Computed values

## reaction AlCl* → Al* + Cl* on Al/Cu-terminated η2-CuAl(001) (axes b < c < a)
RPBE//rev-vdW-DF2 results
remark: this method puts whole depositions too far uphill
surface reaction energy ΔE, each adsorbate in its own cell: -0.20 eV

## GaN(0001), with OH on three in four of the top Ga atoms and H2O on the rest, etch step *Ga + *OH + HF(g) + HF(g) → *Ga-F + HF(g) + H2O(g) (HF turning OH into H2O, with a second HF as the proton's relay), 1.05 nm² cell
ωB97M-V//r2SCAN+rVV10 results
remark: not checked against measurements; the polar slab has an unscreened field; the surface is metastable, as it has a lower form
reaction energy from the separated reactants to the separated products: -0.24 eV
overall reaction energy at the most favorable site found, separated reactants to separated products: -0.31 eV
ΔE from separated reactants to adsorbed products, prior to desorption: -1.15 eV
desorption energy of the two gaseous products together: 0.90 eV

## cleavage of hydrogen from surface-bound CH$_3$NCH$_2$, with CH$_2$NCH$_2$ and H both staying adsorbed, on Ni$_2$Al$_3$(10$\bar{1}$1) terminated by aluminum
optB88-vdW//rev-vdW-DF2 results
remark: not checked against measurements
surface reaction energy ΔE, each adsorbate in its own cell: 0.21 eV

## OH-covered a-SiO$_2$ with 4.1 OH sites per nm², reaction O-H* + O-Al(OMe)2* → (O)2Al(OMe)* + MeOH (later ligand exchange; following O-H* + Al(OMe)3 → O-Al(OMe)2* + MeOH; the grafted Al is bonded to one O and one OH of the surface), lateral cell size 1.45 nm²
HSE06-D3(BJ)//r2SCAN+rVV10 with a ωB97M-V cluster correction results
remark: not checked against measurements; one patch of a glass that a learned potential made
E(separated products) − E(initial state): 1.54 eV
ΔE$_r$ to the adsorbed state, before desorption: -0.13 eV
desorption energy of the gaseous byproduct: 1.67 eV

## amorphous Si$_{40}$O$_{40}$N$_{18}$C$_{10}$H$_{14}$ cell representing SiOCN with 11 at.% H, reaction Si-O + H2S → Si-SH + H-O of one molecule with one Si-O bond, at a representative 1.61 Å Si–O bond, attacked Si coordinated by 2 O, 1 N and 1 C, leaving O by 2 Si, Si–O–Si angle 152°
r2SCAN on r2SCAN+rVV10 geometries results
remark: the same calculation in r2SCAN+rVV10 missed its lab check on reaction energies; the glass is a bond-switching model; the attacked bond doesn't fully break
E(product) − E(empty glass) − E(free molecule): 2.34 eV

## the reaction SiHBr2* → SiHBr* + Br* on Si-terminated Mo5Si3(110)
optB88-vdW//rev-vdW-DF2 results
remark: not checked against measurements
surface reaction energy ΔE, each adsorbate in its own cell: -0.40 eV

## CH$_3$OH* → CH$_3$* + OH* on D0₂₃ ZrAl$_3$(110) (Al-terminated)
RPBE//rev-vdW-DF2 results
remark: not checked against measurements
surface reaction energy ΔE, each adsorbate in its own cell: -1.74 eV

## the reaction SiH2Cl2* → SiH2Cl* + Cl* on Co/Si-terminated CoSi(100) precovered with 0.6 iPr-dad per nm², 1.56 nm² cell, iPr-dad: 1,4-diisopropyl-1,4-diazabutadiene
optB88-vdW//rev-vdW-DF2 results
remark: not checked against measurements; an adsorbed state may be short-lived
surface reaction energy ΔE, each adsorbate in its own cell: -0.13 eV

## Ni(111) with 1.2 F/nm² on the terrace, etch step *Ni + *F → NiF(g) (the Ni is an adatom, and takes F from the terrace), A = 0.83 nm² per surface cell
rev-vdW-DF2//r2SCAN+rVV10 results
remark: not checked against measurements
E$_{rxn}$ to the adsorbed product state: -0.16 eV

## *(CH$_3$)$_3$CNH$_2$ → *(CH$_3$)$_3$CNH + *H on the Hf/N-terminated HfN(100) facet
optB88-vdW//rev-vdW-DF2 results
remark: not checked against measurements
surface reaction energy ΔE, each adsorbate in its own cell: -0.58 eV

## amorphous-phase La$_2$Si$_2$O$_7$, reaction Si-O + HCl → Si-Cl + H-O of one molecule with one Si-O bond, lowest value found among bonds of this type
PBE0-D3(BJ) on r2SCAN+rVV10 geometries results
remark: the same calculation in r2SCAN+rVV10 missed its lab check on reaction energies; a learned potential made the glass; the search is unsure in glasses with a metal; includes a lasting rearrangement of the glass
E(product) − E(empty glass) − E(free molecule): -0.09 eV

## reaction Si3H8* → SiH3SiH2* + SiH3* on Ru/Si-terminated CsCl-type RuSi(110) precovered with 7.2 Cl per nm², lateral cell area: 0.97 nm²
r2SCAN+rVV10//rev-vdW-DF2 results
remark: not checked against measurements; the surface itself rearranges; the layer rearranges into a higher form than its reference, and a lower one may exist; it may split as it lands; an adsorbate has partly split
surface reaction energy ΔE, each adsorbate in its own cell: -0.06 eV

## reaction between surface-bound Ta(CH$_3$)$_3$(NH)Cl$_2$ and one hydrogen adatom to give Ta(CH$_3$)$_2$(NH)Cl$_2$ and CH$_4$, both adsorbed, on the N-terminated (10$\bar{1}$1) face of epsilon-phase TaN
r2SCAN+rVV10//rev-vdW-DF2 results
remark: this method puts whole depositions too far uphill
surface reaction energy ΔE, each adsorbate in its own cell: -0.94 eV

## amorphous-phase Zn$_2$SiO$_4$, reaction Si-O + NH3 → Si-NH2 + H-O of one molecule with one Si-O bond, lowest value found among bonds of this type
r2SCAN+rVV10 results
remark: this method missed its lab check on reaction energies; a learned potential made the glass; the search is unsure in glasses with a metal
E(product) − E(empty glass) − E(free molecule): -0.41 eV

## a-SiOₓ (x = 1.75, Si$_{40}$O$_{70}$ model), reaction Si-O + H2 → Si-H + H-O of one molecule with one Si-O bond, attack on Si bonded to 4 O, cleaving one typical 1.61 Å bond to O that bridges 2 Si at 123°
r2SCAN on r2SCAN+rVV10 geometries results
remark: the same calculation in r2SCAN+rVV10 missed its lab check on reaction energies; the glass is a bond-switching model
E(product) − E(empty glass) − E(free molecule): 2.06 eV

## decomposition of surface-bound Si$_2$H$_6$ to 2 surface-bound SiH$_3$ fragments on silicon/titanium-terminated Ti$_5$Si$_3$(0001)
optB88-vdW//rev-vdW-DF2 results
remark: not checked against measurements; the program warned about an electronic state
surface reaction energy ΔE, each adsorbate in its own cell: -1.69 eV

## chlorinated monoclinic HfO2(-111), with 9.2 Cl per nm², ligand transfer Cl* + H(Me2amd) → Me2amd* + HCl (Me2amd = N,N'-dimethylacetamidinate), which hands Me2amd to a top Hf atom (originally bonded to 4 O and 3 Cl), 1.31 nm² cell
RPBE//r2SCAN+rVV10 results
remark: not checked against measurements; a far lower form of the product probably exists; a surface atom is also pulled from its site; includes the strain of a crowded layer
ΔE from separated reactants to adsorbed products, prior to desorption: 2.10 eV

## Pt(111) clean surface, reaction OMe* → H2C=O* + H* (ligand's decomposition on a metal; following MeOH → OMe* + H), lateral cell area of 1.07 nm²
RPBE//r2SCAN+rVV10 results
remark: not checked against measurements; its electronic state is in doubt
ΔE$_{rxn}$: -0.40 eV
reaction energy for forming the product at the most favourable site found: -0.32 eV

## cleavage of CH$_3$C(CH$_2$)N* into CH$_3$C(CH)N* and H* on the Al/Cu-terminated (101) surface of θ-phase CuAl$_2$
RPBE//rev-vdW-DF2 results
remark: not checked against measurements; the surface itself rearranges
surface reaction energy ΔE, each adsorbate in its own cell: 0.10 eV

## the reaction HCO* → CH* + O* on Si/Ti-terminated C54-TiSi2(131) (axes a < b < c)
RPBE//rev-vdW-DF2 results
remark: not checked against measurements
surface reaction energy ΔE, each adsorbate in its own cell: -1.39 eV

## formation of CCHCHC* and CHC* from CCHCHCCHC* on rhodium (111) precovered with CO at an areal density of 4.0 × 10¹⁴ cm⁻², lateral cell area: 1.01 nm²
rev-vdW-DF2 results
remark: not checked against measurements
surface reaction energy ΔE, each adsorbate in its own cell: 0.30 eV

## reaction H2* → 2 H* on Mo(110) precovered with 1.7 PhMe per nm², lateral cell area: 1.75 nm²
optB88-vdW//rev-vdW-DF2 results
remark: not checked against measurements; the search may have missed a lower arrangement of the layer
surface reaction energy ΔE, each adsorbate in its own cell: -1.06 eV

## bare GaAs(110), etch step (*AsCl)(*Cl)GaCl2 → the surface without it + GaCl3(g) (GaCl3 leaving; once the site has reacted with 3 Cl2), 1.35 nm² cell
HSE06-D3(BJ)//r2SCAN+rVV10 results
remark: not checked against measurements
rxn energy (to sep. products): 1.28 eV

## (110) RuAl with 9.0 F nm⁻² on its terrace, etch step *RuF3 + *F → RuF4(g) (the Ru is an adatom, and takes F from the terrace), A = 1.00 nm² per surface cell
RPBE//r2SCAN+rVV10 results
remark: not checked against measurements; includes a rearrangement of the surface; its electronic state is in doubt; other bonds change too; r2SCAN+rVV10's magnetism here may be an artefact; the initial surface has a lower form
E$_{rxn}$ to the adsorbed product state: 0.60 eV